First-principles data

Crystal; System; Functional; Remark; Stable charge with the Fermi level at the VBM of amorphous InGaZn4O7 [e]; Stable charge with the Fermi level at the CBM of amorphous InGaZn4O7 [e]
In_Hf defect near the interface between amorphous HfO2 and the amorphous InGaZn4O7 beneath it; d = 0.7 Å from interface 1 into a-HfO2, local coordination 5 × O; hybrid DFT (HSE06); "one site in one model; shallow levels aren't counted"; 1; -1
O vacancy with added S near the amorphous Al2O3/amorphous InGaZn4O7 interface; depth in a-Al2O3 = 0.2 Å, relative to interface 1; HISS; "one site in one model; shallow levels aren't counted; includes a wider rearrangement of the stack"; 4; 0.00